- hexagonal osmium [P6<sub>3</sub>/mmc]: DFT-r2SCAN plasma frequency along the a axis 8.1 eV, ω<sub>p</sub> (E ∥ c) 9.6 eV
- monoclinic CuIn<sub>5</sub>S<sub>8</sub> [C2]: DFT-r2SCAN Cu root mean square displacement (1D RMSD) at 298 K 0.146 Å, In root mean square displacement (1D RMSD) at 298 K 0.118 Å, S root mean square displacement (1D RMSD) at 298 K 0.118 Å